Simulation summary

compound & symmetry & system & functional & surface energy per unit area [J/m^2] \\
\hline
BeCN2 (100) surface & Cc & - & r2SCAN+rVV10 & 0.20 \\
BiScTe3 & C2/c & (22-1) surface & r2SCAN+D4 & 0.33 \\